According to r2SCAN+U, MgMn2F6 (P4_2/mnm) has a magnitude of C_Q(Mn) of 20.8 MHz and a highest nuclear quadrupole resonance frequency of manganese of 6.23 MHz.
At the r2SCAN level, Ta5W5Mo2 (C2/m) shows a formation energy from the elements of -0.1 eV per atom.
At the r2SCAN level, SrPt2Si2 (P4/nmm) shows an EFG tensor eigenvalue V_zz for Sr of 2.02 ×10²¹ V/m², an EFG asymmetry parameter η at the Sr site of 0.00, a magnitude of C_Q(Sr) of 14.9 MHz and a highest nuclear quadrupole resonance frequency of strontium of 2.48 MHz.
At the r2SCAN level, Na2Al2Si3O10·3H2O (Cc) shows a ΔE_hull of 28 meV atom⁻¹, an E_coh of 5.16 eV per atom and a calculated density of 2.29 g/cm^3. When Na2Al2Si3O10(H2O)3 (paranatrolite) is measured, the density is 2.2 g/cm³ (calculated from X-ray cell).
According to r2SCAN, YZrIn6 (P4/mmm) has an incompressibility of 70 GPa.
At the r2SCAN level, Pd3RhTe6 (R3) shows a V/N of 25 A^3/atom.
At the r2SCAN level, Th2TaNbN6 (P2_1/c) shows a hole effective mass along the b axis of 0.30 m₀, a hole effective mass m_h* at 2° from the (001) normal of 0.55 m₀ and a m_h* (2° from a) of 0.67 m₀.
At the r2SCAN+rVV10 level, C14H13N5O5 (P-1) shows a per-atom electron population of the occupied C(2p) states of 2.6, a VBM-referenced center of mass of the occupied C 2p partial DOS of -5.31 eV, a per-atom electron population of the occupied H(1s) states of 0.7, a VBM-referenced center of mass of the occupied H 1s partial DOS of -5.96 eV, a per-atom electron population of the occupied O(2p) states of 4.4 and a VBM-referenced center of mass of the occupied O 2p partial DOS of -4.02 eV.
At the r2SCAN+U shifted to the HSE06 gap level, RaV2O5 (Pmmn) shows a refractive index for 589 nm light polarised parallel to the a-axis of 2.00, a refractive index for 589 nm light polarised parallel to the b-axis of 1.99 and a c-axis refractive index at 589 nm of 2.12.
According to r2SCAN, V4W2Al3C3 (C2/c) has a per-atom electron population of the occupied C(2p) states of 3.2 and a DOS-weighted average of E − E_F over occupied C 2p states of -5.35 eV.
At the r2SCAN level, Gd3NbO7 (Cmcm) shows an elastic stiffness C44 of 78.5 GPa, an elastic stiffness C55 of 111 GPa and an elastic stiffness C66 of 78.4 GPa.
At the r2SCAN level, W2RuIr5 (Amm2) shows a formation energy from the elements of -0.4 eV per atom.
According to r2SCAN, NaVO2F2 (P2_1) has a valence-band separation E_v1 − E_v2 of 0.39 eV.
According to r2SCAN, NbTcO4 (I41md) has an antiferromagnetic-to-paramagnetic transition temperature of 395 K, a T_MF of 624 K, a Θ_CW of -714 K, a width of the magnon spectrum of 214 meV, a fastest spin-wave speed of 80 km s⁻¹ and a slowest spin-wave velocity v_sw of 44 km s⁻¹.
According to r2SCAN+rVV10, Ag3CrSe4 (P-43m) has a μ_Ag of -0.07 μB, a μ_Cr of 2.05 μB and a μ_Se of -0.13 μB.
At the r2SCAN level, Mg8IrSn2 (Immm) shows an EFG tensor eigenvalue V_zz for Sn of 3.35 ×10²¹ V/m² and an EFG asymmetry parameter η at the Sn site of 0.96.
According to r2SCAN+rVV10, Cs2TaCl4F2 (C2/m) has a m_e* of 18.00 m₀.
At the r2SCAN level, Cs3BiV2O8 (P-3m1) shows a per-atom electron population of the occupied V(3d) states of 3.0, a VBM-referenced center of mass of the occupied V 3d partial DOS of -2.70 eV, a per-atom electron population of the occupied O(2p) states of 4.9 and a VBM-referenced center of mass of the occupied O 2p partial DOS of -1.68 eV.
At the r2SCAN level, LaAgAl3 (I-4m2) (remark: metallic, and in good metals electrons carry most of the heat) shows a bulk modulus divided by modulus of rigidity of 1.65, a longitudinal elastic wave velocity (v_l) of 5.26 km s⁻¹, a transverse sound velocity of 3.05 km s⁻¹, an average sound speed v_avg of 3.38 km s⁻¹, a Θ_D of 364 K and a theoretical minimum κ_L of 0.83 W/(m K).
At the r2SCAN level, the 119Sn Mössbauer spectrum of CoSn2 (I4/mcm) shows a Sn Mössbauer shift δ (w.r.t. CaSnO3 or SnO2) of 2.02 mm/s, a quadrupole splitting (QS) at the Sn site of 0.87 mm/s, an EFG tensor eigenvalue V_zz for Sn of -10.4 ×10²¹ V/m² and an EFG asymmetry parameter η at the Sn site of 0.10.
According to r2SCAN, MgNi (P6_3/mmc) has a hyperbolic bandwidth of 0.00 eV and an average interband dielectric loss factor ε″ over the 800–2500 nm band of 38.
At the r2SCAN level, PuPd (Pnma) shows a μ_Pu of 5.02 μB and a μ_Pd of -0.04 μB.
At the r2SCAN+rVV10 level, CsKAgBr3 (P2_1/m) shows a mean net atomic charge of Cs from Bader analysis of 0.84 e, a mean net atomic charge of K from Bader analysis of 0.83 e, a mean net atomic charge of Ag from Bader analysis of 0.43 e and a mean net atomic charge of Br from Bader analysis of -0.70 e.
According to r2SCAN, Hf2Ta2Ru (I4/mmm) has a V/N of 18 A^3/atom.
At the r2SCAN level, Hf3Mn2In3 (P-62m) shows a reflectance at 450 nm of 49 %, a reflectance at 550 nm of 49 %, a reflectance at 633 nm of 55 % and a reflectance at 650 nm of 57 %.
According to r2SCAN+rVV10, orthorhombic calcium chloride (Pnnm) has an elastic stiffness C11 of 35.9 GPa, an elastic stiffness C12 of 26.1 GPa, an elastic stiffness C13 of 16.6 GPa, an elastic stiffness C22 of 40.4 GPa, an elastic stiffness C23 of 20.8 GPa and an elastic stiffness C33 of 53.3 GPa.
According to r2SCAN, Mg2Ta2FeCoIr2 (P-4m2) has a wavelength of the dip in reflectivity of 700 nm and a dip reflectance of 46 %.
According to r2SCAN+rVV10, Rb6Au3BrCl2 (C2/m) has a per-atom electron population of the occupied Cl(3p) states of 5.8 and a VBM-referenced center of mass of the occupied Cl 3p partial DOS of -2.02 eV.
At the r2SCAN level, CoRh2 (P4/nmm) shows an ε_2 at 0.5 eV excluding the intraband (Drude) term of 188, an ε_2 at 0.75 eV excluding the intraband (Drude) term of 105, an ε_2 at 1 eV excluding the intraband (Drude) term of 70, an ε_2 at 1.25 eV excluding the intraband (Drude) term of 56, an ε_2 at 1.5 eV excluding the intraband (Drude) term of 44 and an ε_2 at 2 eV excluding the intraband (Drude) term of 29.
According to r2SCAN, SrAgZn3 (Cmcm) has an ε_2 at 3 eV excluding the intraband (Drude) term of 4.4 and an ε_2 at 5 eV excluding the intraband (Drude) term of 3.9.
According to r2SCAN, CrFeRuSi (F-43m) has an energy separation to the next valence band of the same spin of 0.00 eV.
According to r2SCAN, CaLaRh2N2 (P-4m2) has an incompressibility of 124 GPa.